* Ac2Au [Pnma], (010) surface: DFT-r2SCAN surface energy σ 0.72 J/m2
* Ta<sub>3</sub>Ga<sub>3</sub>Pb<sub>2</sub>Ba<sub>4</sub>O<sub>18</sub> [Imm2], (011) surface plane: DFT-r2SCAN surface energy σ 1.10 J/m2
* Rh<sub>2</sub>Y [P6<sub>3</sub>/mmc], (10-12) surface plane: DFT-r2SCAN surface energy σ 1.91 J/m2
* Ga23Sn2As11P12 [P3m1], (11-20) surface: DFT-r2SCAN surface energy σ 0.73 J/m2
* ZrSc<sub>3</sub>O<sub>6</sub> [P2<sub>1</sub>/m], (10-3) surface plane: DFT-r2SCAN (remark: perhaps lowered by a distortion) surface energy σ 1.36 J/m2
* Ca<sub>3</sub>LiSbO<sub>6</sub> [R-3c], (10-11) surface plane: DFT-r2SCAN (remark: may be polar) surface energy σ 1.32 J/m2
* Pt<sub>2</sub>Fe<sub>4</sub>Y [P4<sub>2</sub>/mnm], (110) surface plane: DFT-r2SCAN surface energy σ 1.78 J/m2
* CdAgSr<sub>2</sub>BaS<sub>3</sub>F<sub>3</sub> [P-4m2], (113) surface plane: DFT-r2SCAN surface energy σ 0.63 J/m2
* Sn<sub>12</sub>Au<sub>3</sub>Pd<sub>8</sub>Ir [P2/m], (021) surface plane: DFT-r2SCAN surface energy σ 0.96 J/m2
* IrNiGe<sub>2</sub> [Pmn2<sub>1</sub>], (101) surface plane, non-spin-polarized: DFT-r2SCAN surface energy σ 1.51 J/m2
* FeSbSe [P2<sub>1</sub>/c], (100) surface plane, non-spin-polarized: r2SCAN+rVV10 surface energy σ 1.32 J/m2
* Ba<sub>7</sub>KSb<sub>3</sub>Te<sub>3</sub> [R3], (01-12) surface plane: r2SCAN+rVV10 (remark: perhaps lowered by a distortion) surface energy σ 0.57 J/m2
* Ni<sub>2</sub>Ta<sub>3</sub>Si [Fd-3m], (331) surface plane, non-spin-polarized: DFT-r2SCAN surface energy σ 2.85 J/m2
* C54 titanium disilicide [Fddd], (311) surface plane: DFT-r2SCAN surface energy σ 1.83 J/m2
* Zn<sub>5</sub>TeS<sub>4</sub> [I-4], (120) surface plane: DFT-r2SCAN surface energy σ 0.45 J/m2
* Au2AsP2 [C2/m], (111) surface: DFT-r2SCAN surface energy σ 0.72 J/m2
* Hf<sub>2</sub>Sc<sub>6</sub>CuN<sub>9</sub> [R-3m], (0001) surface plane: DFT-r2SCAN (remark: may be polar) surface energy σ 2.42 J/m2
* Os<sub>2</sub>Pr [Fd-3m], (111) surface plane: r2SCAN+rVV10 surface energy σ 1.83 J/m2
* BaP<sub>10</sub> [Cmc2<sub>1</sub>], (021) surface plane: DFT-r2SCAN (remark: may be polar) surface energy σ 0.42 J/m2
* BaSrI4 [P212121], (211) surface: r2SCAN+rVV10 surface energy σ 0.26 J/m2
* Ca2NiSi3 [Fddd], (011) surface, no spin: DFT-PBEsol surface energy σ 1.08 J/m2
* Zn<sub>5</sub>BeP<sub>4</sub> [Pmmn], (101) surface plane: DFT-r2SCAN surface energy σ 0.40 J/m2
* VHf<sub>2</sub>Si<sub>2</sub> [P4/mbm], (111) surface plane: DFT-r2SCAN surface energy σ 2.25 J/m2
* Lu2Zn4HfO4S5 [C222], (701) surface: DFT-r2SCAN surface energy σ 0.86 J/m2